Calculated properties

gas-phase dissociation CF3C≡CH → CF3 + C2H, parent molecule: 3,3,3-trifluoropropyne / r2SCAN-D4//ωB97X-D3(BJ) (remark: not checked against measurements) / ΔE<sub>diss</sub>(0 K): 5.10 eV
bixbyite-structure In<sub>2</sub>O<sub>3</sub>(111) surface hydroxylated with 3.4 bridge-bonded OH per nm², reaction O-H* + InCp → O-In* + CpH (first ligand exchange), 1.78 nm² cell / HSE06-D3(BJ)//r2SCAN+rVV10 (remark: r2SCAN+rVV10 missed its lab check on barriers; a higher saddle may lie on the way; a lower path may exist; its electronic state is in doubt) / activation energy from the adsorbed state: 1.22 eV
initially bare amorphous Al2O3, after replacing 2.7 O per nm² by 2 F each, 1.11 nm² cell / r2SCAN+rVV10 (remark: a rebuilt layer, which a real surface needn't reach; one patch of a glass that a learned potential made; the slab may be too thin) / Bader charge state (average net charge) of newly added F attached to 2 Al: -0.91 e / d(F-Al), mean for added F bonded to 2 Al: 1.871 Å
zinc atom in place of aluminum at the Σ5 [001](210) symmetric tilt grain boundary in L12 Al<sub>3</sub>Sc, one solute atom per 1.12 nm² / r²SCAN (remark: not checked against measurements) / ΔE<sub>seg</sub> for the lowest-energy segregation site, bulk Al<sub>3</sub>Sc substitutional reference (negative = attractive): -0.31 eV